Simulation summary

Crystal  Case  Theory  Remark  Result
a-Al2O3 (7.2 OH/nm²)  surface Al atom (bonded to 5 O, and to F of the adsorbate; 2.0 Å below the adsorbate-free surface's top heavy atom) beside intact adsorbed TaF5, adsorbate coverage of 0.90 per nm²  r²SCAN ΔSCF on r²SCAN+rVV10 geometries  its lab check passed, but had no case like this; one small patch, and a learned potential made the glass; the surface is metastable, as it has a lower form; a bond of the surface opens  XPS chemical shift of Al 2p3/2 from the substrate component 0.50 eV; initial-state component of the Al 2p3/2 binding energy shift with respect to the substrate line 0.33 eV; final-state relaxation term in BE(Al 2p3/2) − BE(substrate Al 2p3/2) 0.17 eV
pristine RuAl (110) facet  surface Al atom (bonded to 6 Ru and 4 Al, and to Cl of the adsorbate; level with the adsorbate-free surface's top heavy atom) beside reacted SiH3Cl (split into SiH (on Ru), 2 × H (on Ru) and Cl (on Al and Ru)), adsorbate coverage of 1.00 per nm²  RPBE ΔSCF on r²SCAN+rVV10 geometries  its lab check passed, but had no case like this; other products may be lower  XPS chemical shift of Al 2p3/2 from the substrate component 0.97 eV